Calculated properties

## trigonal HfMn₂Pt₉ (P-3m1)
GGA-PBEsol results
wavenumber of the lowest-lying optical phonon at the Brillouin zone centre (negative if imaginary): 79.50 cm^-1

## tetragonal VNbO₅ (P4/nmm)
PBEsol+U+D3(BJ)-ATM results
wavenumber of the lowest-lying optical phonon at the Brillouin zone centre (negative if imaginary): -36.56 cm^-1
mean high-frequency relative permittivity: 5.479
orientationally averaged refractive index in the long-wavelength limit: 2.341

## Hf4CO3 (P4/mmm)
MACE-MPA-0 (machine-learned potential) results
bulk modulus B0: 230 GPa

## tetragonal ReFe₄ (I4/mmm)
LDA results
density of states within about 0.2 eV of the Fermi energy: 0.868 states/eV per atom
spin polarisation in the vicinity of the Fermi level: 0.04 %
largest local magnetic moment (spin contribution): 2.407 Bohr magnetons

## TiNi2Cu (I-4m2)
GGA-PBEsol results
remark: doubtful
intraband plasma energy for polarisation parallel to the c axis: 3.394 eV

## tetragonal LiZrPdGa (I-4m2)
r²SCAN results
remark: doubtful
static dielectric constant ε0: 26.3

## monoclinic Hf₃N₄ (hafnium(IV) nitride) (C2/m), -0.75% (001) biaxial strain
r²SCAN results
remark: doubtful
mean high-frequency relative permittivity: 8.604
orientationally averaged refractive index in the long-wavelength limit: 2.933

## Y3AgZn2 (P4/mmm)
GGA-PBEsol results
density of states within about 0.4 eV of the Fermi energy: 0.868 states/eV per atom

## tetragonal VTiTaO₆ (P4₂nm)
AM05 results
net magnetization: 0.22 μB/atom

## monoclinic AlB₃P₄ (Cm), -0.8% (010) biaxial strain
CHGNet 0.3.0 (machine-learned potential) results
energy relative to the unstrained structure: 1.020 meV atom⁻¹
mean in-plane stress σ∥ (positive = tensile): -1.371 GPa

## hexagonal MgZrAu₂ (P6₃/mmc)
GGA-PBEsol results
ρ(300 K): 62.7 uOhm cm

## HgZn3Te4 (Amm2)
LDA+SOC results
V/N: 28.4 A^3/atom

## diindium pentatelluride(I)
BEEF-vdW results
me*: 0.24 mₑ

## rhombohedral YSc₂AlN₄ (R3m)
HSE06 results
calculated lowest direct bandgap: 2.443 eV

## tetragonal VNb₂Rh₃ (P4/mmm), cell parameters taken from TaNb₂Rh₃
r²SCAN results
nearest-neighbor distance averaged over all atoms: 2.727 Å
mean V-site bond distance (CN = 12): 2.701 Å

## Cs3ClBr2 (Immm)
HSE06 results
calculated energy gap: 5.51 eV